Compound; Space group; Case; Theory; Remark; Result
BaPdAgZn; R3m; (11-20) surface, 4.5 Å film; r2SCAN; -; specific surface energy 0.74 J/m2
orthorhombic AlSn4(0 0 1); Ccce; slab thickness = 9.9 Å; LDA; -; vacuum work function 4.38 eV
orthorhombic SrCuO2; -; strontium-site lanthanum, 1/8 substitution; r2SCAN; doubtful; substitution energy -1.50 eV
Mg2VO3; Immm; neutral V vacancy, 48-atom cell; MS1; -; "calculated widest DOS gap near the Fermi level E_F 2.040 eV; calculated energy separation between the highest filled and lowest empty states 0.000 eV"
hexagonal LaScNiP2(10-10); P6_3mc; slab thickness = 6.9 Å; HSE06; -; vacuum work function 3.36 eV
Mg9Si5; P63/m; -; LAK; doubtful: it includes the strain energy of another functional's geometry; ΔE_f -0.05 eV/atom
orthorhombic V8SO15; Imm2; -; PBEsol; -; "mean density of states in a window of roughly ±0.4 eV centred on E_F 0.539 states/eV per atom; spin polarisation in the vicinity of the Fermi level 65.41 %; maximum local spin moment 0.930 Bohr magnetons"
rhombohedral cobalt trichloride (CoCl3); R-3; 2D form, 2-layer slab; r2SCAN+rVV10; -; ionization potential (IP) 7.15 eV